First-principles data

We ran r2SCAN on Cr₂YCsO₈ [P3̄m1, #164] and found that its electrons per atom (filled shells, Cs 5p) is 6.0, its band centre from the valence band top (filled shells, Cs 5p) is -5.48 eV, its electrons per atom (filled shells, Y 4d) is 1.1, its band centre from the valence band top (filled shells, Y 4d) is -2.68 eV, its electrons per atom (filled shells, Cr 3d) is 3.9 and its band centre from the valence band top (filled shells, Cr 3d) is -3.47 eV.
When C13H18N2O4 [Cc] is calculated with r²SCAN+rVV10, the gap slope with pressure is -58.4 meV/GPa, the calculated gap slope with log volume is 0.66 eV, the calculated least direct gap slope with log volume is 0.69 eV and the hydrostatic bulk modulus is 11.3 GPa.